DFT results

* GaAs (F-43m), nickel on the gallium sublattice at the Ga core of an undissociated 60° perfect dislocation, Burgers vector 1/2⟨110⟩, line along ⟨110⟩, glide plane (111), core structure: glide set, with a 5/7 ring and a single period, one defect per 16.0 Å of line: r²SCAN dNN(Ni), bulk, q = -1 2.35 Å, Löwdin atomic charge on Ni in the bulk (q = -1) 0.81 e, Hirshfeld magnetic moment of Ni in the bulk in charge state -1 1.25 μ_B
* InP (F-43m), Ni_In at the perfect screw dislocation, Burgers vector 1/2⟨110⟩, line along ⟨110⟩, core structure: glide set, reconstructed with a double period, one defect per 16.7 Å of line: r²SCAN shortest bond length of Ni at the dislocation core in the 0 charge state 2.19 Å, Loewdin partial charge of the nickel atom at the dislocation core, for overall defect charge 0 0.57 e, Hirshfeld μ(Ni), core site, charge state 0 0.68 μ_B, lowest-energy site to core center distance (q = 0) 1.9 Å, excess Voronoi volume, in the undecorated dislocation core, of the lowest-energy site for defect charge 0 10.8 %